Simulation summary

## a-Al₂O₃ with an OH site density of 7.2 sites/nm², reaction C2H5S* + H* → EtSH at a full inhibitor layer of ethanethiol (bound by EtSH + OH* → C2H5S* + H2O; 4.5 per nm²), 1.11 nm² cell
HSE06-D3(BJ)//r2SCAN+rVV10 results
remark: r2SCAN+rVV10 missed its lab check on layers' densities and losses; one patch of a glass that a learned potential made; the slab has a lower form
reaction energy ΔE, products in the adsorbed state: 0.77 eV
energy of reaction to the separated products: 1.92 eV
product desorption energy: 1.15 eV

## hydrogenated amorphous silicon nitride (SiN:H) with 20% H (modelled as Si44N62H26), one CH4 molecule, at one cell's lowest site, centred 2.09 Å from the nearest atom of the undisturbed glass, closest contact H to H 1.94 Å
rev-vdW-DF2 on r2SCAN+rVV10 geometries results
remark: not checked against measurements; the glass is a bond-switching model
solution energy E_sol (gas-phase reference, negative = bound): 0.53 eV

## N on O's site in amorphous In-Zn oxide (In:Zn = 5:1), at an O site originally bonded to Zn at 2.04 Å, In at 2.27 Å, In at 2.32 Å, In at 2.43 Å, In at 2.53 Å
DD-PBE0 results
remark: a learned potential made the glass; not checked against measurements, and a related check on crystals missed; a single hole may be bound too weakly; one site in one model
(+/0) defect level below the bottom of the conduction band: 0.46 eV
(0/-) defect level below the bottom of the conduction band: 0.71 eV
(+/0) defect level above the top of the valence band: 2.06 eV
(0/-) defect level above the top of the valence band: 1.81 eV

## an O vacancy with added S near the interface of amorphous HfO2 on amorphous InGa3Zn2O8, 0.7 Å into the amorphous InGa3Zn2O8 from interface 1
HISS results
remark: one site in one model; the glass itself may hold the carrier; includes a wider rearrangement of the stack; the same calculation in HSE06 missed its lab check
E(+4/0) − E_V, with E_V of amorphous InGa₃Zn₂O₈: 2.89 eV